Crystal	Symmetry	System	Functional	Remark	net magnetization [μB per atom]
Pt2PdCr	P4/mmm	-	r2SCAN-L	-	0.69
elpasolite CrNaRb2F6 (110)	-	5.9 Å thick film	HSE06 hybrid DFT	-	0.30
Cu2Co3 (10-11)	R-3m	6.4 Å thick film	GGA-PBEsol	-	1.01
Ni8Pt (101)	I4/mmm	12.8 Å thick film	HSE06 hybrid DFT	doubtful: the cells may be in different spin or electronic states, so their differences needn't come from the stated change	0.89
CoCrTi2 (110)	P4/mmm	8.4 Å thick film	GGA-PBEsol	-	0.41
FeAgAsO4	I-4	-	GGA-PBEsol	-	0.57
Cu2Ni3Ru (11-20)	P3m1	5.1 Å thick film	r2SCAN meta-GGA	-	0.60
Pt2CoCr (100)	I4/mmm	3.7 Å thick film	optPBE-vdW	not the ground state	1.42